The Si–O complex (Si_In–O_i) in bixbyite In2O3 (charge +2, spin 1/2, on the In site with 6 O at a mean 2.19 Å, about C1 symmetry, nucleus: O with 1 O at 1.32 Å and 1 Si at 1.87 Å, part of the defect and with the most spin) was studied in PBEsol on HSE06 geometries (remark: the sign means little, as η is near 1), where its C_Q(¹⁷O) equals -13.9 MHz. Y-doped polar orthorhombic (Pca2_1) Hf0.5Zr0.5O2 with Y on 6.25% of cation sites, compensating vacancies on 1.56% and uncompensated vacancies on 1.56% of the O sites (stress-free, one Hf15Zr15Y2O62 SQS, most favourable unconstrained ferroelectric reversal path identified in a cell of 32 f.u.) was studied in HSE06 on r²SCAN+rVV10 geometries (remark: not checked against measurements; its saddle is one of uniform reversal; a path that begins at a vacancy wasn't tried), where its activation barrier for ferroelectric switching equals 30.8 meV per formula unit.